Simulation summary

Task: estimate the r²SCAN result for a neutral Al antisite on the Co site in CoAl5 (No. 140) (24-atom cell).
Answer: density of states within about 0.4 eV of the Fermi level 0.330 states/eV per atom

Q: What does r²SCAN give for Cr9Ru4 (No. 166)?
A: The density of states within about 0.4 eV of the Fermi level is 0.976 states/eV per atom.

Q: What does HSE give for Hf at the Cr position in C11b Cr2Al (No. 139) (1 in 18)?
A: The density of states within about 0.4 eV of the Fermi level is 0.458 states/eV per atom.

Task: estimate the HSE result for Y3Pd2Ga (No. 123).
Answer: density of states within about 0.4 eV of the Fermi level 0.461 states/eV per atom

Task: estimate the HSE result for a neutral Mg-on-In antisite in Mg3RhPt2In3 (P31m) (54-atom cell).
Answer: density of states within about 0.4 eV of the Fermi level 0.346 states/eV per atom

Q: What does GGA-PBEsol give for Mn6Co2Al7Ge (No. 38) (close pair)?
A: The density of states within about 0.4 eV of the Fermi level is 0.557 states/eV per atom, the spin polarisation near the Fermi level is -33.97 %, the net spin moment of the cell is 25.98 μB, the largest spin moment on one atom is 2.262 μB and the interaction energy of the pair (negative for attraction) is 0.254 eV.

Task: estimate the MGGAC result for a neutral native La interstitial in La3ScPd12 (No. 123) (32-atom cell).
Answer: density of states within about 0.4 eV of the Fermi level 0.286 states/eV per atom

Q: What does r²SCAN give for a neutral Tl vacancy in NiTl2PbO6 (No. 5) (30-atom cell)?
A: The density of states within about 0.4 eV of the Fermi level is 0.136 states/eV per atom, the spin polarisation near the Fermi level is -40.04 %, the net spin moment of the cell is 3.001 μB and the largest spin moment on one atom is 0.819 μB.

Task: estimate the r²SCAN result for a neutral Mg antisite on the Sc site (site 1 of 3) in MgSc5Pt4 (No. 123) (40-atom cell).
Answer: density of states within about 0.4 eV of the Fermi level 0.634 states/eV per atom

Task: estimate the GGA-PBEsol result for VCr4Mo2 (No. 12).
Answer: density of states within about 0.4 eV of the Fermi level 0.646 states/eV per atom and energy of mixing from VMo6 and VCr6 in the R-3m structure 52.04 meV/atom

Q: What does HSEsol give for BaRhIrSn2 (No. 129)?
A: The density of states within about 0.4 eV of the Fermi level is 0.511 states/eV per atom.

Task: estimate the DFT-LDA result for a neutral native Ca interstitial in BaCaN4 (No. 5) (24-atom cell).
Answer: density of states within about 0.4 eV of the Fermi level 0.518 states/eV per atom